We ran GGA-PBE on Fe2BaO4 (C2, No. 5) and found that its ΔHf is -1.85 eV per atom.